YP5 in P21/m, (001) surface, 15.5 Å film / DFT (PBEsol) / γ_surf 1.49 J/m2
MgYRh in No. 157, Zr replacing Y (Zr_Y), 1 in 9 / optB86b-vdW / mean density of states in a window of roughly ±0.4 eV centred on EF 0.591 states/eV per atom
Mg₂Cd₄SeS₄Te in No. 8 / r2SCAN meta-GGA / enthalpy of formation -0.97 eV per atom
Ba₂SrCu₃As₃ in No. 155 / PET-MAD-S 1.6 (machine-learned potential) / enthalpy of formation -0.91 eV per atom
GaAlN₂ in No. 129, neutral Al-on-Ga antisite defect (Al_Ga), 32-atom cell / r2SCAN+D3(BJ)-ATM / theoretical largest eigenvalue gap in the neighborhood of the Fermi level 2.787 eV / theoretical ε(lowest unoccupied) − ε(highest occupied) 2.787 eV
Tl2InBiBr6 in R3, I substituting for Br (site 2 of 2), 1 in 18 / MS0 (remark: doubtful: it includes the strain energy of another functional's geometry) / substitutional energy 0.40 eV
CeAgPb in P63mc, (10-10) surface, 8.4 Å film / DFT (PBEsol) / nearest-neighbor distance averaged over all atoms 2.965 angstrom / film thickness measured between the outermost atomic centers 7.099 angstrom / shortest interatomic distance 2.860 angstrom
Hf₃SnO₈ in No. 215 / r2SCAN meta-GGA / mass per unit volume 9.899 g cm⁻³ / nearest-neighbor distance averaged over all atoms 2.055 angstrom / mean bond length at the Hf site for 8-fold coordination 2.199 angstrom
NaLiTa₂S₄ in No. 164, neutral Li-on-Na antisite defect (Li_Na), 72-atom cell / HSE06 hybrid DFT / theoretical largest eigenvalue gap in the neighborhood of the Fermi level 1.070 eV / theoretical ε(lowest unoccupied) − ε(highest occupied) 1.070 eV
YCuOSe in No. 129, Pd replacing Cu (Pd_Cu), 1 in 8 / r2SCAN+D3(BJ)-ATM / theoretical largest eigenvalue gap in the neighborhood of the Fermi level 1.634 eV / theoretical ε(lowest unoccupied) − ε(highest occupied) 0.000 eV; vs expt.: undoped YCuOSe (tetragonal, P4/nmm): optical gap = 2.58 eV (powder, direct, diffuse reflection)
ScRu₃Sn₂ in No. 164, neutral Ru vacancy (V_Ru) (next to 6 Ru, 1 Sc and 7 Sn), 36-atom cell, from the pure elements / HSE06 hybrid DFT (remark: doubtful: it includes the strain energy of another functional's geometry) / formation energy 1.35 eV
Cr₂Pd₃Pt₃ in No. 69 / DFT (PBEsol) / enthalpy of formation -0.16 eV per atom
CsNa₂H₃ in No. 71, neutral Cs vacancy (V_Cs), 30-atom cell, from the pure elements / HSE06 hybrid DFT (remark: doubtful: it includes the strain energy of another functional's geometry) / formation energy 3.29 eV
Ba₄PbAt₄, film with its surfaces parallel to the (001) planes, about 11 Å thick (on the ordered crystal's own axes) / r2SCAN meta-GGA / CBM depth below vacuum 2.67 eV
GdY2Ag3In3 in Amm2 / PET-OMat-S (machine-learned potential) / cell volume per atom 23.8 Å3/atom
In₂SeS in No. 156, Br replacing Se (Br_Se) (site 2 of 3), 1 in 9 / r2SCAN+rVV10 / substitutional energy 0.91 eV
Ca₃Ni₇Ge₂ in No. 166 / DFT (PBEsol) / mean density of states in a window of roughly ±0.4 eV centred on EF 0.609 states/eV per atom / shear modulus (VRH average) 55.00 GPa / Young's modulus (Voigt–Reuss–Hill average) 141.2 GPa / elastic stiffness constant C11 174.3 GPa / elastic stiffness constant C12 64.49 GPa / elastic stiffness constant C13 73.38 GPa
La₂PdAu₃Ge₄ in No. 115, Ga replacing Ge (Ga_Ge) (site 2 of 3), 1 in 16 / DFT (PBEsol) / mean density of states in a window of roughly ±0.4 eV centred on EF 0.437 states/eV per atom
GeSi₃C₃Sn in No. 156, neutral Ge self-interstitial (Geᵢ), 48-atom cell, from the pure elements / PET-OMat-S (machine-learned potential) (remark: doubtful: the cells may differ in a second way, such as a distortion that only some of them made, so their differences needn't come from the stated change) / formation energy 0.00 eV
Ir₅Sn₇ in No. 107, Ru replacing Ir (Ru_Ir) (9-fold site), 1 in 15 / DFT (PBEsol) / substitutional energy 0.26 eV
Cd₂SeTe in No. 156, neutral interstitial H (Hᵢ), 36-atom cell, from the pure elements / vdW-DF (remark: doubtful: it includes the strain energy of another functional's geometry) / formation energy 2.15 eV
La₆Sc₃Pd₂Ir₁₀Sb₉ in No. 5, middle pair / r2SCAN meta-GGA / mean density of states in a window of roughly ±0.4 eV centred on EF 0.625 states/eV per atom / pair binding energy (negative = bound) 0.076 eV
CuZn2Al in Pmmn, (100) surface, 6.4 Å film / HSE06 hybrid DFT / theoretical band-gap energy 0.00 eV
Zr₂PdGa in No. 123 / HSE06 hybrid DFT / theoretical band-gap energy 0.00 eV